{"formula": "Lu2Br5", "sg": "P21/m, no. 11", "case": "uniaxial strain ε = +3% along [010]", "xc": "HSE06+D3(BJ)", "remark": "doubtful: the average over energy may be far from the value at the Fermi level itself, and can even change the other way", "density of states within about 0.4 eV of the Fermi level [states/eV per atom]": 0.352}
{"formula": "KFeO3", "sg": "Pm-3m, no. 221", "xc": "PET-OMat-S (machine-learned potential)", "volume [Å³ per atom]": 12.2}